Calculated properties

[PBEsol on rescaled r2SCAN geometries] copper in Fm-3m, no. 225, brittle cleavage along a (100) sheet of Hf solutes occupying Cu lattice sites, hafnium sheet concentration 3.92/nm², equivalent to 1 in every 4 primitive planar cells, neutral supercell, split at an interlayer distance of 1.79 Å (remark: not checked against measurements): change in the work of rigid separation from the pure host value, per hafnium atom = 0.26 eV, critical stress σ_c for rigid cleavage, estimated at the r²SCAN peak-stress opening = 24.9 GPa, peak traction change Δσ_max/σ_max,0 relative to the pure crystal (estimated at the r²SCAN peak opening) = 0.0 %
[r2SCAN] beryllium selenide in F-43m, no. 216, [100] tensile deformation with full transverse and shear relaxation (remark: not checked against measurements; approximate; only a few wavevectors were tested): true stress at the onset of the first instability (soft phonon mode) = 28.8 GPa, tensile engineering strain at first instability = 28.3 %
[r2SCAN ΔSCF on r2SCAN+rVV10 geometries] hydroxylated wurtzite ZnO(0001), with 5.6 bridging OH per nm², N atom (bonded to 2 C and Hf; one of 2 alike) of intact adsorbed Hf(NMe2)4, coverage 0.92 per nm² (remark: its lab check passed, but had no case like this; the slab has an unscreened polarization field; the slab's own field lowers the top's lines by roughly 0.2 eV against the substrate's; a bond of the surface opens): N 1s binding energy (referenced to the vacuum level of the adsorbate-free surface, calibrated to one measured line) = 400.31 eV
[optB86b-vdW on r2SCAN geometries] Mo3Si in Pm-3n, Zr migration by the vacancy mechanism, on Mo's site, paired with a vacancy of Mo (remark: not checked against measurements; activation energies built on it missed their lab check): activation energy for migration in three dimensions = 3.45 eV, highest transition-state energy among the impurity hops, referenced to the ground-state impurity–vacancy complex = 3.38 eV
[HSE06 on r2SCAN geometries] amorphous In-Ga-Zn oxide (In:Ga:Zn = 1:3:6), O vacancy holding one H (charge 0; as H on metal; the missing O was bonded to 2 Ga and 1 Zn; nearest metals Ga at 1.7 Å, Zn at 2.0 Å, Ga at 2.3 Å, Zn at 3.2 Å and Ga at 3.3 Å) (remark: not checked against measurements; a learned potential made the glass; this form is never the stable one in HSE06): standard deviation of the complete electron paramagnetic resonance line shape from hyperfine coupling to indium, gallium and hydrogen nuclei = 29.1 mT, standard deviation σ of the entire In, Ga and H hyperfine pattern in ESR after removing the nucleus with the largest contribution = 8.7 mT, spin participation ratio (as a fraction of a cell of about 150 atoms) = 0.046
[TASK] amorphous Al2O3/bixbyite In2O3(001) heterostructure containing a near-interface C_O center with extra H, in the amorphous Al2O3, 0.4 Å away from interface 1 (remark: one site in one model; the passivant doesn't stay bonded at the defect; includes a wider rearrangement of the stack; an unsure charge correction; the same calculation in HSE06 missed its lab check): ε(+5/-1) − E_VBM of bixbyite In2O3 = 1.84 eV
[r2SCAN+rVV10] Ge(100)-p(2×2) (clean, buckled dimers), band of the antisymmetric C-H stretch of CH3 bonded to N (2 modes per cell) at the reacting site after the step SiMe3(NMe2) → SiMe3* + NMe2*, cell area 1.3 nm² (remark: the product may have lower forms): intensity-weighted centroid of the harmonic frequencies = 3068 cm^-1, anharmonic vibrational frequency in the Morse approximation = 2938 cm^-1, harmonic frequency with H replaced by D = 2271 cm^-1
[r2SCAN] gallium arsenide, defect pair of Si substituting for As and a Ga monovacancy, spin-polarized, total moment 1 μB at charge state -1 and 0 μB at charge state -2 (remark: one charge is never the lowest (negative U); depends on the cell's size; such barriers missed their lab check, and real ones can be far lower): ΔE_b for electron capture, q = -1 (classical, from potential energy curves along the configuration coordinate) = 0.56 eV, electron capture barrier from Marcus theory (initial charge state -1) = 1.19 eV, Marcus-theory energy barrier to hole capture, initial charge -2 = 0.24 eV
[PBEsol on r2SCAN+rVV10 geometries] freestanding (101)-oriented tetragonal Hf0.5Zr0.5O2 (P42/nmc) thin film with a thickness of 6 cation layers, indexed on a 3.6 × 3.6 × 5.2 Å cell, Hf and Zr in alternate planes, with 2 H2O taken up on each face, doped with 2 Gd for Hf and 1 O vacancy per 45 Å² cell, dopants in the middle layers (remark: not checked against measurements; sensitive to the arrangement of H; its sign can depend on which middle layer the dopants took): doping-induced change in the vacuum-level step (face with the higher undoped vacuum level minus face with the lower) = 0.24 eV
[r2SCAN] VN in P-6m2, Si migration by the vacancy mechanism, on V's site, paired with a vacancy of V (remark: this method missed its lab check; a structure wasn't relaxed in its final electronic state): activation energy for diffusion with a frozen-in vacancy concentration = 1.84 eV
[PBEsol ΔSCF on HSE06 geometries] SiO2/GaN(1-100) stack, Si atom (bonded to 3 O at 1.59 to 1.71 Å and 1 N at 1.73 Å; 3.1 Å from the defect's centre; 0.9 Å into the amorphous SiO2 from the interface) at a Ga dangling bond (backed by three N) with added H (charge +2; 0.3 Å into the amorphous SiO2 from the interface) in a stack (remark: atoms' shifts narrowly missed their lab check; one small model of the interface; the passivant doesn't stay bonded at the defect; a bond of the stack has broken; the defect has rebonded away from its first site; the frozen core made Si's shifts 12% too large in test molecules): E_B(Si 2p, with defect) − E_B(Si 2p, same atom without defect) = 1.88 eV, Si 2p core-level shift in the initial-state approximation, with respect to the same atom in the absence of the defect = 1.90 eV, screening part of the defect-induced Si 2p core-level shift (same atom, with vs. without the defect) = -0.02 eV
[r2SCAN+rVV10 on r2SCAN geometries] Sn atom dissolved interstitially in amorphous La2O3, q = 0, average of the lowest-energy sites of the cells (remark: not checked against measurements; a learned potential made the glass; the glass settled further in some cells): E_sol vs. bulk Sn = 1.09 eV, solution energy relative to a free tin atom = -2.30 eV
[PBEsol on HSE06 geometries] HfZrO4 in Pc, La on Zr's site next to Si on Hf's site, polar orthorhombic phase, Hf and Zr in alternate (001) planes, charge 0, spin 1/2, about C1 symmetry, nucleus: Hf with 7 O at 1.99 to 2.25 Å, 1.99 Å from the atom with the most spin (remark: a lower, rearranged state exists): Voronoi atomic spin population ρ = -0.010 electrons
[HSE06 (relaxed in HSE06)] H interstitial in an amorphous In-Mg mixed oxide (In:Mg = 5:1 by moles of metal), sample #5, 145 atoms (remark: a learned potential made the glass; not checked against measurements; the RPA puts such levels lower in energy): E_c − E(+1/-1) between the ground-state sites of the two charge states (q = -1: hydride only) = -1.23 eV, (+1/-1) charge transition level below the conduction band minimum, between the most stable site of each charge state = -1.02 eV
[r2SCAN+rVV10] amorphous HfO2 with 6.7 F per nm², surface F atom (bonded to Hf; accepting an H bond from O; 1.6 Å below the adsorbate-free surface's top heavy atom) beside intact adsorbed MeOH, coverage 0.84 per nm² (remark: one small patch, and a learned potential made the glass; the surface is metastable, as it has a lower form; a bond of the surface opens): F–Hf bond length = 1.99 Å, H···A contact length of the accepted hydrogen bond (D = O) = 1.64 Å
[DD-PBE0 on HSE06 geometries] silicon, defect pair of a substitutional B dopant and interstitial Ni, charge 0, spin 1/2, about Cs symmetry, nucleus: Ni with 1 B at 2.10 Å and 7 Si at 2.44 to 2.77 Å, part of the defect and with the most spin (remark: transition-metal guests' couplings missed their lab check; another electronic state than HSE06's; the orbital term is left out, and may be large): axial nickel-61 hyperfine coupling constant b (convention A∥ = a + 2b) = -13.7 MHz
[HSE06] a regular Si atom (as a self-trapping site) near the interface of La-doped HfO2/SiO2 on Si(001), 0.3 Å into the amorphous HfO2 from interface 3, the second interface of SiO2 with HfO2, at a site bonded to 5 O, Fermi level at the VBM of Si (remark: one site in one model; a lower state of another sort isn't counted; not checked against measurements): formation energy referenced to the neutral as-built site, charge state 0 = 0.00 eV
[HSE06-D3(BJ)//r2SCAN+rVV10] bulk solid YF3 in Pnma, etch reaction YF3(s) + 2 CH3OH(g) → YF(OCH3)2(g) + 2 HF(g) (remark: only r2SCAN+rVV10 has a lab check's verdict): overall reaction energy per atom removed = 5.57 eV
[transition-state theory with Eckart tunneling on ωB97M-V//ωB97X-D3(BJ)] ligand redistribution HfF4(g) + SiCl4(g) → HfClF3(g) + SiCl3F(g) (remark: not checked against measurements; part of the path wasn't followed, so the barrier may be higher): log10(k_∞/cm³ molecule⁻¹ s⁻¹) at 100 °C = -20.6, log10(k_∞/cm³ molecule⁻¹ s⁻¹) at 200 °C = -19.3, log10(k_∞/cm³ molecule⁻¹ s⁻¹) at 300 °C = -18.5, log10(k_∞/cm³ molecule⁻¹ s⁻¹) at 400 °C = -17.8
[PBEsol on HSE06 geometries] monoclinic ZrO2 in P21/c, Al on Zr's site next to interstitial H, charge +1, spin 1/2, about C1 symmetry, nucleus: Zr with 7 O at 2.02 to 2.33 Å, 2.14 Å from the atom with the most spin (remark: a lower, rearranged state exists): ⁹¹Zr nuclear quadrupole coupling constant (NQCC) = -28.0 MHz, Voronoi atomic spin population ρ = -0.011 electrons
[optB88-vdW//rev-vdW-DF2] cleavage of H2O* into OH* and H* on the (10-15) face of ruthenium predosed with 2.4 Me-amd per square nanometre, 1.69 nm² cell, Me-amd: N,N'-dimethylacetamidinate (remark: the same calculation in rev-vdW-DF2 missed its lab check on clean surfaces' barriers; any barrier to entering the layer is left out): transition-state energy referenced to the vapour-phase reactant = 0.04 eV
[r2SCAN on HSE06 geometries] beta-silicon nitride, defect pair of P substituting for Si and Ti substituting for Si, charge -2, spin 1/2, about C1 symmetry, nucleus: N with 1 P at 1.66 Å, 1 Si at 1.69 Å and 1 Ti at 1.94 Å, 1.94 Å from the atom with the most spin (remark: in a test radical the isotropic part was over 25% off the all-electron value): ¹⁴N isotropic hyperfine coupling constant = -2.99 MHz, dipolar hyperfine coupling T of ¹⁴N (A∥ = A_iso + 2T) = -0.66 MHz
[ωB97M-V/C-PCM//B3LYP-D4] Si–N bond cleavage in Si(OH)3-NHSi(OH)3 (a silicon nitride cluster model) by OH⁻ with N(CH3)4⁺ in aqueous solution, associative mechanism, 3 additional explicit waters, preformed etchant complex at 1 mol/L (remark: this method missed its lab check): G(reactant complex) − G(separated reactants) at 25 °C = -37.8 kJ/mol, first transition-state free energy with respect to infinitely separated reactants (silicon–oxygen bond formation and hydrogen transfer, 25 °C) = 11.2 kJ/mol, free energy of intermediate 1 (adduct) at 25 °C with respect to the separated reactants = -7.3 kJ/mol, relative free energy of the second transition structure (H transfer) at 25 °C, with the sum of the isolated reactants set to zero = 16.9 kJ/mol, Gibbs free energy of the second intermediate (adduct) relative to the separated reactants at 25 °C = -28.8 kJ/mol, G(TS3, Si-N breaking) − ΣG(isolated reactants) at 25 °C = -24.5 kJ/mol
[LAK on r2SCAN geometries] amorphous gallium zinc oxide with an atomic Ga:Zn ratio of 2:1, Zn atom (bonded to 4 O; 2.82 Å from the defect) at interstitial H (charge -1; as a hydroxyl; nearest metals Ga at 2.4 Å, Zn at 2.5 Å, Ga at 2.7 Å, Zn at 2.8 Å and Ga at 2.9 Å) (remark: such values missed their lab check; a learned potential made the glass; metals trap two of the electrons; includes a lasting rearrangement of the glass): QCC C_Q for Zn-67 = 33.4 MHz